crystal	symmetry	theory	theoretical density [g cm⁻³]	decomposition energy (negative if stable) [meV atom⁻¹]	cohesion energy [eV atom⁻¹]
barium tin oxide BaSn2O5	Pbam	r2SCAN meta-GGA	6.31	58	5.03